First-principles data

compound & symmetry & system & theory & remark & result \\
\hline
SnO2 (amorphous) & - & reaction Sn-O + H2O → Sn-OH + H-O of one molecule with one Sn-O bond, breaking one 2.05 Å bond, chosen for its low saddle-point energy, between an attacked Sn with 5 O ligands and a leaving O linking 3 Sn at 106° and 126° to the bond & r2SCAN+rVV10 & a learned potential made the glass; other bonds change too & change in zero-point energy on forming the prereaction complex from the gas-phase molecule and the empty glass 0.11 eV \\
Si substituting for Ru at the RuAl(110)/Ta-terminated WC-type TaN(0001) coincidence interface & - & on the most strongly compressed Ru site, 1.51 nm²/solute, 6:10 matched surface cells, rotated 24.7°, TaN strained by 1.6%/-0.5% & DFT (r2SCAN) & not checked against measurements; an idealized interface, with no sites tried inside the TaN; a lower, rearranged form isn't counted & solute segregation energy, referenced to a substitutional site in bulk RuAl (negative values favour segregation) 0.60 eV \\
ZnTe & No. 216 & cleavage fracture on (100) planes, stepped cleavage surface, 6.12 Å × 6.12 Å surface cell & PBEsol on rescaled r2SCAN geometries & not checked against measurements; the clean faces are a reconstruction, which may need heat to form; may depend on the slab's thickness & relaxed work of separation W_sep for the lowest-energy structure found with r2SCAN (both surfaces combined) 0.923 J/m^2 \\
diamond cubic Si & Fd-3m & Ge on Si's site next to interstitial C, net spin 1 μB at charge +1 and 0 μB at charge 0 & HISS & such values missed their lab check & structural relaxation energy of the q = +1 state from the atomic positions of the q = 0 state 0.13 eV; HR factor, q = +1, starting at the q = 0 geometry 3.8; 1D effective phonon energy ħΩ, charge +1, +1/0 CCD 35 meV; structural relaxation energy of the q = 0 state from the atomic positions of the q = +1 state 0.14 eV; HR factor, q = 0, starting at the q = +1 geometry 3.8; 1D effective phonon energy ħΩ, charge 0, +1/0 CCD 38 meV \\